- MoFeGa (I4mm, #107): revPBE (remark: doubtful: it includes the strain energy of another functional's geometry) E_form 0.06 eV per atom
- Ta3NbW2C6 (P-62m): PET-OMat-S (machine-learned potential) E_form -0.22 eV per atom